{"formula": "Ta₄MoFe intermetallic", "sg": "Cmmm, no. 65", "case": "(110) surface plane", "xc": "r²SCAN", "surface energy [J m⁻²]": 3.0}
{"formula": "Zr₂CuGa₃ intermetallic", "sg": "Cm, no. 8", "case": "(111) surface plane", "xc": "r2SCAN+rVV10", "surface energy [J m⁻²]": 1.8}
{"formula": "ordered ZnTe₀.₂Se₀.₈", "sg": "I4̄m2, no. 119", "case": "(101) surface plane", "xc": "r2SCAN+rVV10", "surface energy [J m⁻²]": 0.6}
{"formula": "Nb₃Al₂ intermetallic", "sg": "P4/mbm, no. 127", "case": "(101) surface plane", "xc": "r²SCAN", "surface energy [J m⁻²]": 2.5}
{"formula": "Hf₄C₃As", "sg": "P6₃/mmc, no. 194", "case": "(101̄1) surface plane", "xc": "r²SCAN", "surface energy [J m⁻²]": 2.3}
{"formula": "Ta₃Nb₂Ru intermetallic", "sg": "Imma, no. 74", "case": "(001) surface plane", "xc": "r²SCAN", "surface energy [J m⁻²]": 2.6}
{"formula": "CsI7", "sg": "Cmcm", "case": "(112) surface", "xc": "r2SCAN+rVV10", "remark": "perhaps lowered by a distortion", "surface energy [J m⁻²]": 0.1}
{"formula": "BaIrO3", "sg": "C2/c", "case": "(110) surface", "xc": "r²SCAN", "surface energy [J m⁻²]": 0.8}
{"formula": "CsEuAsSe₃", "sg": "P2₁/c, no. 14", "case": "(111) surface plane", "xc": "r2SCAN+rVV10", "surface energy [J m⁻²]": 0.3}
{"formula": "ruthenium boride (Ru₇B₃)", "sg": "P6₃mc, no. 186", "case": "(112̄0) surface plane", "xc": "r²SCAN", "surface energy [J m⁻²]": 2.7}
{"formula": "Ta3B4", "sg": "Immm", "case": "(141) surface", "xc": "r²SCAN", "surface energy [J m⁻²]": 3.1}
{"formula": "Ru₅CuAl₆ intermetallic", "sg": "Immm, no. 71", "case": "(100) surface plane", "xc": "RPBE", "surface energy [J m⁻²]": 2.0}